First-principles data

Crystal  System  Functional  Remark  Forward barrier [eV]  Reverse barrier [eV]  Reaction energy (final less initial state) [eV]
a C dangling bond (backed by three C, a C on a Si site of the top layer) near the interface of SiO2 on the polar faces of 4H-SiC (model 4)  0.9 Å into the 4H-SiC from interface 1, the Si face, (0001), of 4H-SiC against SiO2, total charge 0, reaction: C• + HF → C-F + H  r²SCAN  one path at one site in one model; not checked against measurements  2.49  0.78  1.71
O₂Si-back-bonded Si dangling bond near the SiO2/Si(001) interface of model 2  0.9 Å into the amorphous SiO2 from interface 1, total charge 0, reaction: Si• + H2 → Si-H + H  HISS  one path at one site in one model; an end point may not be fully relaxed; the same calculation in HSE06 missed its lab check  0.81  0.09  0.73